When barium titanium niobium oxide (Ba2TiNbO6) (P4/mmm, no. 123) (keeping the Pb2TiNbO6 lattice) is calculated with DFT-PBE, the electronic density of states near the Fermi level (within about 0.2 eV) is 0.202 states/eV per atom.